| Crystal | Symmetry | Case | Functional | Remark | E_surf [J/m²] |
|---|---|---|---|---|---|
| Mn2Fe3Ge | P63/mmc | (11-20) surface | r2SCAN | - | 1.66 |
| rhombohedral Ti₅Hg₂C₃ (titanium mercury carbide) | R3̄m | (011̄2) face | PBEsol | - | 1.98 |
| Hf3Ni3Sb4 | I-43d | (110) surface, another cut, no spin | r2SCAN+rVV10 | may be polar | 1.73 |
| tetragonal NiZnAl₄ intermetallic | I4/mcm | (2 1 1) face, spin-unpolarized | r2SCAN | - | 1.28 |
| orthorhombic AgSn₂Se₃ (silver tin selenide) | Immm | (0 1 0) face | r2SCAN+rVV10 | - | 0.44 |
| monoclinic Sc₂Ta₃Ge₄ (scandium tantalum germanide) | P2₁/c | (0 1 1) face | r2SCAN | - | 1.89 |
| tetragonal Hf₄NbN₅ (hafnium niobium nitride) | I4/m | (3 1 0) face | PBEsol | - | 1.65 |
| Bi2Ga2Te5 | P-3m1 | (0001) surface | LDA | - | 0.14 |
| triclinic AgIr₇N₁₆ (silver iridium nitride) | P1 | (1 1 1̄) face | r2SCAN | - | 0.79 |
| triclinic Ag₁₆Al₁₅AsTe₈Se₂₄ | P1 | (1 1 2) face | r2SCAN | - | 0.35 |
| orthorhombic La₂Te₂S | Pnma | (1 0 0) face | r2SCAN+rVV10 | - | 0.68 |
| orthorhombic CsB₃O₅ | P2₁2₁2₁ | (1 0 1) face | r2SCAN | perhaps lowered by a distortion | 0.51 |